DFT results

Calculations on Au<sub>2</sub>BaGeSe<sub>4</sub> (I222) with r2SCAN+rVV10 yield a mean on site force constant (Ba) of 44 N/m, a mean on site force constant (Au) of 104 N/m, a mean on site force constant (Ge) of 207 N/m and a mean on site force constant (Se) of 123 N/m.
Calculations on Ca<sub>2</sub>BaO<sub>3</sub> (P-3m1) with r2SCAN meta-GGA yield a mean on site force constant (Ba) of 110 N/m, a mean on site force constant (Ca) of 122 N/m and a mean on site force constant (O) of 92 N/m.
With r2SCAN+rVV10, we obtain for CaYAsSe (R3m) a mean on site force constant (Ca) of 81 N/m, a mean on site force constant (Y) of 119 N/m, a mean on site force constant (As) of 121 N/m and a mean on site force constant (Se) of 85 N/m.
Calculations on IrNi<sub>8</sub> (I4/mmm) with r2SCAN meta-GGA yield a mean on site force constant (Ni) of 157 N/m and a mean on site force constant (Ir) of 245 N/m.
With r2SCAN+U, we obtain for MnZrB<sub>2</sub>O<sub>6</sub> (R-3) a mean on site force constant (Mn) of 119 N/m, a mean on site force constant (Zr) of 337 N/m, a mean on site force constant (B) of 606 N/m and a mean on site force constant (O) of 321 N/m.
Calculations on V<sub>2</sub>Ba<sub>2</sub>O<sub>7</sub> (P-1) with r2SCAN meta-GGA yield a mean on site force constant (Ba) of 100 N/m, a mean on site force constant (V) of 723 N/m and a mean on site force constant (O) of 226 N/m.
With r2SCAN+rVV10, we obtain for alpha-(UO<sub>2</sub>)<sub>2</sub>(C<sub>2</sub>O<sub>4</sub>)(OH)<sub>2</sub>·2H<sub>2</sub>O a mean on site force constant (U) of 776 N/m, a mean on site force constant (H) of 244 N/m, a mean on site force constant (C) of 888 N/m and a mean on site force constant (O) of 378 N/m.
With r2SCAN+rVV10, we obtain for ZrGa<sub>2</sub>I<sub>6</sub> (R-3) a mean on site force constant (Ga) of 28 N/m, a mean on site force constant (Zr) of 137 N/m and a mean on site force constant (I) of 53 N/m.